Simulation summary

At the r²SCAN+U level, monoclinic mercurous tungstate (Hg2WO4) (space group C2/c) (temperature: 900, carriers: holes, doping: 19) shows an AMSET p-type PF_best/PF_worst at 900 K and the optimal doping for the best axis of 3.9, a dimensionless figure of merit at 900 K, optimized over hole concentration, for an assumed phonon thermal conductivity of 0.25, a hole deformation potential of 4.1 eV, an ε∞ used in AMSET of 5.6 and a zero-frequency dielectric constant ε(0) given to AMSET of 16.0.